First-principles data

formula & space group & system & method & result \\
\hline
monoclinic PdAs2 & C2/c, monoclinic & (20-1) slab & r2SCAN meta-GGA & E_surf 0.99 J/m² \\
rhombohedral AgCrSe2 & R3m, rhombohedral & - & r2SCAN meta-GGA & ΔH_f -0.58 eV atom⁻¹ \\
TlSe-type TlInS2 & I4/mcm & - & r2SCAN meta-GGA & D_calc 6.09 g/cm3; decomposition energy (negative if stable) 18 meV per atom; cohesive energy per atom 3.28 eV atom⁻¹ \\
triclinic KBaP3O9 & P-1, triclinic & - & r2SCAN+rVV10 & ΔH_f -2.66 eV atom⁻¹ \\
tetragonal YCr2Si2C & P4/mmm, tetragonal & - & r2SCAN meta-GGA & D_calc 5.20 g/cm3; decomposition energy (negative if stable) 21 meV per atom; cohesive energy per atom 5.13 eV atom⁻¹; DOS(E_F) 0.43 per eV per atom \\
Mg2SeS & P-4m2 & - & HSE06 hybrid DFT & computed direct band gap 3.83 eV; computed E_g (with SOC) 3.72 eV \\
monoclinic TlBi2F7 & P2_1/c, monoclinic & - & r2SCAN+rVV10 & computed band gap 4.76 eV \\
triclinic Mg8V5O16 & P1, triclinic & - & r2SCAN+U & D_calc 3.98 g/cm3; decomposition energy (negative if stable) 44 meV per atom \\